| formula | case | theory | remark | result |
|---|---|---|---|---|
| clean W(110) surface | reaction Hf(NMe2)4 → C8H23HfN4* + H* (by C-H scission; Hf(NMe2)4 = tetrakis(dimethylamido)hafnium) at a full inhibitor layer of diethyl disulfide (bound by Et2S2 → 2 C2H5S*; 2.7 per nm²), less one molecule per cell,, 1.48 nm² supercell | r2SCAN+rVV10 | an unconfirmed saddle | Bader net atomic charge of the reacting W at the saddle point 0.27 e; Bader net atomic charge of the reacting C at the saddle point 0.20 e; Bader net atomic charge of the reacting H at the saddle point -0.21 e |
| amorphous Ta2O5 with 4.7 OH per nm², carrying the product of O-H* + Ru(EtCp)(dmpd) → O-Ru(EtCp)* + Hdmpd | H2 adsorbed, 1.27 nm² cell | ωB97M-V//r2SCAN+rVV10 | not checked against measurements; a bond of the adsorbed molecule is much longer than in the gas; one patch of a glass that a learned potential made; the precursor's own reaction is doubtful; the slab has a lower form | molecular ΔE_ads (negative for binding) -0.55 eV |
| a-HfO₂ with a surface OH coverage of 6.7 per nm² | reaction O-H* + Hf(MeCp)2Me2 → O-Hf(MeCp)Me2* + MeCpH (Hf(MeCp)2Me2 = dimethylbis(methylcyclopentadienyl)hafnium) at a full inhibitor layer of acetylacetone (enol) (bound by Hacac + OH* → C5H7O2* + H2O; 3.3 per nm²), lateral cell area 1.19 nm², under 10 Pa of gas | transition-state theory on ωB97M-V//r2SCAN+rVV10 | not checked against measurements; from a constrained structure, not a true saddle; one patch of a glass that a learned potential made; the final products' energy is unknown; with estimated vibrations | log10(r_net / s⁻¹) per site at 150 °C, competing reactions neglected -51.5; log10(r_net / s⁻¹) per site at 250 °C, competing reactions neglected -42.2; log10(r_net / s⁻¹) per site at 350 °C, competing reactions neglected -35.8 |
| Ge(100) (2×1) reconstructed surface with every dimer atom capped by one H | reaction Ge-H* + Hf(NMe2)4 → Ge-NMe2* + HfH(NMe2)3 (Hf(NMe2)4 = tetrakis(dimethylamido)hafnium), lateral cell area 1.28 nm², under 10 Pa of gas | transition-state theory on r2SCAN+rVV10 | this method missed its lab check on sticking probabilities; a lower path may exist; with estimated vibrations | log10(r_net / s⁻¹) per site at 150 °C, competing reactions neglected -7.6; log10(r_net / s⁻¹) per site at 250 °C, competing reactions neglected -6.6; log10(r_net / s⁻¹) per site at 350 °C, competing reactions neglected -5.9; log10(r_net / s⁻¹) per site at 450 °C, competing reactions neglected -5.4 |
| amorphous SiO2 with 4.1 OH per nm² | MoO2Cl2 adsorbed on a full inhibitor layer of phenylphosphonic acid (bound by PhPO3H2 + OH* → PC6H6O3* + H2O; 3.4 per nm²), less one molecule per cell,, 1.45 nm² cell | transition-state theory on rev-vdW-DF2//r2SCAN+rVV10 | not checked against measurements; one patch of a glass that a learned potential made; the slab has a lower form; with estimated vibrations | Arrhenius desorption activation energy of the intact molecule at 400 °C 1.15 eV; log10(k_des/s⁻¹) for molecular desorption at 250 °C 7.0; log10(k_des/s⁻¹) for molecular desorption at 400 °C 9.5; log10(k_des/s⁻¹) for molecular desorption at 550 °C 11.1 |
| Si₀.₅Ge₀.₅(100) with Si–Ge dimers each carrying OH on the Si and H on the Ge, the OH alternating sides along the row | HfCl4 adsorbed, 1.22 nm² supercell | transition-state theory on ωB97M-V//r2SCAN+rVV10 | not checked against measurements; one random arrangement of the alloy | Arrhenius desorption activation energy of the intact molecule at 250 °C 1.24 eV; log10(k_des/s⁻¹) for molecular desorption at 150 °C 2.3; log10(k_des/s⁻¹) for molecular desorption at 250 °C 5.2; log10(k_des/s⁻¹) for molecular desorption at 350 °C 7.1; log10(k_des/s⁻¹) for molecular desorption at 450 °C 8.4 |
| Mo(110), with half a layer of O in threefold hollows (2×1) | tricarbonyl(trimethylenemethane)ruthenium adsorbed on a full inhibitor layer of butanethiol (bound by BuSH → C4H9S* + ½ H2; 5.0 per nm²), 1.82 nm² cell, gas at 10 Pa | transition-state theory on r2SCAN+rVV10 | not checked against measurements; with estimated vibrations | log10 of the equilibrium fractional coverage by the intact molecule at 250 °C, ignoring reactions -9.1 |
| clean Ru(0001) surface | reaction C3H8ClSi* + H2O → SiMe3Cl + OH* at a full inhibitor layer of chlorotrimethylsilane (bound by SiMe3Cl → SiC3H8Cl* + ½ H2; 2.5 per nm²), 1.57 nm² supercell | rev-vdW-DF2//r2SCAN+rVV10 | r2SCAN+rVV10 missed its lab check on layers' densities and losses; a barrierless path may exist; a higher saddle may lie on the way; includes a rearrangement of the surface; other bonds change too; some of the layer's molecules broke further as it was packed | Ea from the adsorbed state 0.42 eV |
| amorphous WO3 with 4.1 OH per nm² (a model of tungsten's native oxide), carrying the product of O-H* + Ru(acac)3 → O-Ru(acac)2* + Hacac | reaction Ru(acac)2* + H2 → RuH(acac)* + Hacac, lateral cell area 1.46 nm², under 10 Pa of gas | transition-state theory on HSE06-D3(BJ)//r2SCAN+rVV10 | not checked against measurements; an approximate top, which may be no true saddle; an unconfirmed saddle; one patch of a glass that a learned potential made; the precursor's own reaction is doubtful; with estimated vibrations | kB T² d ln k/dT for the reaction from the adsorbed state at 250 °C 1.33 eV; log10 k_fwd (k_fwd in s⁻¹, adsorbed reactant) at 250 °C -1.4; log10 of the backward rate constant (s⁻¹) at 250 °C 7.4; decadic logarithm of the reaction probability per incident molecule at 250 °C -14.5 |
| amorphous MoO₃ with 4.1 OH/nm² (model of the native oxide on Mo) | reaction [C5H5N]* + Ru(tmm)(CO)3 → [C5H5N]Ru(tmm)(CO)2* + CO (Ru(tmm)(CO)3 = tricarbonyl(trimethylenemethane)ruthenium) at a full inhibitor layer of pyridine (bound by pyridine → C5H4N* + H*; 2.0 per nm²), less one molecule per cell,, lateral cell area 1.46 nm², under 10 Pa of gas | transition-state theory on HSE06-D3(BJ)//r2SCAN+rVV10 | not checked against measurements; a structure isn't fully relaxed; from a constrained structure, not a true saddle; one patch of a glass that a learned potential made; with estimated vibrations | log10(r_net / s⁻¹) per site at 150 °C, competing reactions neglected -21.4; log10(r_net / s⁻¹) per site at 250 °C, competing reactions neglected -17.4; log10(r_net / s⁻¹) per site at 350 °C, competing reactions neglected -14.7 |
| clean TiN(100) surface | reaction [C4H9S]* + WOCl4 → Cl* + [C4H9S]WOCl3* at a full inhibitor layer of butanethiol (bound by BuSH → C4H9S* + ½ H2; 5.6 per nm²), less one molecule per cell,, lateral cell area 1.78 nm², under 10 Pa of gas | transition-state theory on rev-vdW-DF2//r2SCAN+rVV10 | not checked against measurements; from a constrained structure, not a true saddle; other bonds change too; the adsorbed precursor is ionized, so this holds only at about one per cell; the reference layer relaxed to a lower form; the top may be a constrained point on the way into the layer; with estimated vibrations | kB T² d ln k/dT for the reaction from the adsorbed state at 400 °C 0.68 eV; log10 k_fwd (k_fwd in s⁻¹, adsorbed reactant) at 400 °C 7.1; log10 of forward reaction events per site per second at 400 °C, disregarding the reverse reaction -0.6 |
| clean Ir(111) surface | reaction MoO2Cl2 → MoO2Cl* + Cl* at a full inhibitor layer of (dimethylamino)trimethylsilane (bound by SiMe3(NMe2) → SiC5H14N* + ½ H2; 1.9 per nm²), lateral cell area 1.59 nm², under 10 Pa of gas | transition-state theory on optB88-vdW//r2SCAN+rVV10 | not checked against measurements; from a constrained structure, not a true saddle; the inhibitors move aside, over an unknown barrier; the product can fall back, so it assumes a further step that takes 1 s; the top may be a constrained point on the way into the layer; with estimated vibrations | log10(r_net / s⁻¹) per site at 250 °C, competing reactions neglected -2.9; log10(r_net / s⁻¹) per site at 400 °C, competing reactions neglected -5.3; log10(r_net / s⁻¹) per site at 550 °C, competing reactions neglected -6.7 |
| Si(100)-(2×1):NH₂,H (one pair per dimer, NH₂ confined to one side of the dimer row) | reaction Si-H* + MoCl5 → Si-Cl* + MoHCl4, 1.18 nm² supercell | optB88-vdW//r2SCAN+rVV10 | r2SCAN+rVV10 missed its lab check on barriers; includes a rearrangement of the surface; the adsorbed molecule has a nearly broken bond | Ea from the adsorbed state 1.19 eV |
| clean Cu(111) surface | reaction [C6H5N]H* + Ta(NMe2)5 → [C6H5N]Ta(NMe2)4* + HNMe2 (Ta(NMe2)5 = pentakis(dimethylamido)tantalum) at a full inhibitor layer of aniline (bound by aniline → C6H6N* + ½ H2; 5.4 per nm²), 1.48 nm² supercell | r2SCAN+rVV10 | not checked against measurements; a lower path may exist; an inhibitor lifts off the surface, over an unknown barrier; from a constrained structure, not a true saddle; includes a rearrangement of the surface; its electronic state is in doubt | transition-state energy relative to the separated reactants 7.42 eV; Ea from the adsorbed state 8.05 eV |
| disordered RuO2 layer on Ru(0001), with 3.8 OH per nm² (a model of ruthenium's native oxide) | reaction [C4H9S]* + Ru(EtCp)2 → EtCp* + [C4H9S]Ru(EtCp) (Ru(EtCp)2 = bis(ethylcyclopentadienyl)ruthenium) at a full inhibitor layer of butanethiol (bound by BuSH + OH* → C4H9S* + H2O; 3.8 per nm²), less one molecule per cell,, 1.57 nm² cell, gas at 10 Pa | transition-state theory on rev-vdW-DF2//r2SCAN+rVV10 | not checked against measurements; from a constrained structure, not a true saddle; its electronic state is in doubt; one patch of a glass that a learned potential made; the reference layer relaxed to a lower form; with estimated vibrations | log10(r_net / s⁻¹) per site at 150 °C, competing reactions neglected -32.8; log10(r_net / s⁻¹) per site at 250 °C, competing reactions neglected -25.7; log10(r_net / s⁻¹) per site at 350 °C, competing reactions neglected -20.9 |
| a-Si₃N₄ with 4.3 NH₂/nm² and 4.3 NH/nm² | reaction N-[C6H12BO2]* + Hf(NMe2)4 → N-Hf(NMe2)3* + [C6H12BO2]NMe2 (Hf(NMe2)4 = tetrakis(dimethylamido)hafnium) at a full inhibitor layer of pinacolborane (bound by HBpin + H* → BC6H12O2* + H2; 1.7 per nm²), less one molecule per cell,, lateral cell area 1.16 nm², under 10 Pa of gas | transition-state theory on r2SCAN+rVV10 | not checked against measurements; crowded by its periodic images; its edge-sharing tetrahedra may be unusually reactive; one patch of a glass that a learned potential made; the slab has a lower form; with estimated vibrations | lg(A/s⁻¹) for the forward reaction of the adsorbed reactant, T = 250 °C 13.1; log10 k_fwd (k_fwd in s⁻¹, adsorbed reactant) at 250 °C -10.3 |